Calculated properties

According to MACE-MPA-0 (machine-learned potential), intermetallic Ti3Pd (Pm-3n) has a lowest optical phonon frequency at Γ (imaginary shown as negative) of 112.3 cm⁻¹.
At the GGA-PBEsol level, barium oxide (BaO2) (Cmcm) shows a lowest optical phonon frequency at Γ (imaginary shown as negative) of 91.93 cm⁻¹.
At the MACE-MPA-0 (machine-learned potential) level, chalcopyrite CdGeP2 (I-42d) (-3% biaxial strain in the (110) plane, other dimensions held) shows a lowest optical phonon frequency at Γ (imaginary shown as negative) of 46.96 cm⁻¹.
According to PET-MAD-S 1.6 (machine-learned potential), HfV5W2 (I4/mmm) has a lowest optical phonon frequency at Γ (imaginary shown as negative) of 116.4 cm⁻¹.